Task: estimate the r2SCAN+rVV10 result for Hf$_3$TiGe$_7$TcF$_{32}$ in P1, no. 1.
Answer: average volume per atom 14.4 Å³ per atom

Q: What does r²SCAN give for orthorhombic perovskite RhGdO$_3$?
A: The average volume per atom is 11.7 Å³ per atom.

Q: What does r2SCAN+rVV10 give for MgCs$_2$Se$_2$ in Ibam, no. 72?
A: The average volume per atom is 36.6 Å³ per atom.

Q: What does r²SCAN give for Be3AlN3 in P63/mmc?
A: The average volume per atom is 7.2 Å³ per atom.